First-principles data

| Compound | System | Functional | Remark | Energy of the heaped or upright form less the flat-lying form [eV] |
|---|---|---|---|---|
| 3-atom Co cluster on α-cristobalite SiO₂(101) with 4.9 F per 100 Å² | prior to any reaction with the substrate | r2SCAN+rVV10 | this method missed its lab check; rests on an intact structure that is metastable against reacting with the surface; the flat form isn't level | 0.04 |
| 4-atom Ti cluster on bare TiN(111), ending in Ti | prior to any reaction with the substrate | DFT (PBEsol) | the same calculation in r2SCAN+rVV10 missed its lab check; includes a change of the slab's own moment; the slab's magnetism may be an artefact | 1.79 |